Formula, Case, Functional, Result
substitutional I on one Si site 0.5 Å below the Si-terminated (112) surface of tetragonal MoSi2, I moves off-site on relaxation, rev-vdW-DF2, height of the iodine atom over the uppermost atoms of the pristine surface 1.27 Å; off-center displacement of I 2.00 Å; closest iodine–silicon contact distance 2.62 Å; closest iodine–molybdenum contact distance 2.90 Å; Bader net atomic charge Q(I) -0.37 e; maximum host-atom displacement 0.35 Å
one I-for-Al substitution 2.8 Å deep in RuAl(100) with Al termination, -, rev-vdW-DF2, height of the iodine atom over the uppermost atoms of the pristine surface -2.80 Å; off-center displacement of I 0.01 Å; closest iodine–ruthenium contact distance 2.57 Å; closest iodine–aluminum contact distance 3.02 Å; Bader net atomic charge Q(I) 0.11 e; maximum host-atom displacement 0.22 Å